ZrVS2Se2 [P-3m1], -1% biaxial strain in the (0001) plane by rev-vdW-DF2 => out-of-plane strain normal to (0001) 0.427 %
Mg2LaAs2 [P-3m1], +4.5% biaxial strain in the (0001) plane by r2SCAN => out-of-plane strain normal to (0001) -3.485 %